Computed values

r²SCAN run on Au5Mg2Ge (Cmmm, #65) finished: mean Bader charge (Mg) = 1.65 e, mean Bader charge (Au) = -0.68 e, mean Bader charge (Ge) = 0.11 e
r²SCAN run on In4ZrSc5 (P4/mmm, #123) finished: electrons per atom (filled shells, Sc 3d) = 1.8, band centre from the Fermi level (filled shells, Sc 3d) = -1.32 eV, electrons per atom (filled shells, Zr 4d) = 3.2, band centre from the Fermi level (filled shells, Zr 4d) = -1.13 eV, electrons per atom (filled shells, In 5s) = 1.2, band centre from the Fermi level (filled shells, In 5s) = -5.87 eV
r²SCAN run on ZnAu2Sr2 (C2/m, #12) finished: mean Bader basin volume (Sr) = 20.7 Å³, mean Bader basin volume (Au) = 35.1 Å³, mean Bader basin volume (Zn) = 19.7 Å³
r²SCAN run on SnLuSbO6 (P312, #149), 121Sb Mössbauer spectrum finished: isomer shift against InSb (Sb) = 8.14 mm/s, quadrupole coupling (Sb) = -1.77 mm/s, field gradient Vzz (Sb) = 4.03 ×10²¹ V/m², field gradient's asymmetry (Sb) = 0.00
r²SCAN run on Ir2Ho3Ge3 (Cmcm, #63) finished: mean interband ε2 from 800 to 2500 nm = 27
r²SCAN run on HfCr2 (P63/mmc) finished: energy of formation = 0.11 eV per atom
r²SCAN run on Ir6Rh5Fe (Immm, #71) finished: plasma frequency = 4.11 eV, rms Fermi velocity = 2.89 ×10⁵ m/s, resistivity times mean free path = 9.49 ×10⁻¹⁶ Ω m², lowest plasma frequency = 3.55 eV, highest plasma frequency = 4.44 eV, resistivity times mean free path along best axis = 8.33 ×10⁻¹⁶ Ω m²
r²SCAN run on Ir4La3Ge4 (Immm, #71) finished: states at the Fermi level = 0.47 per eV per atom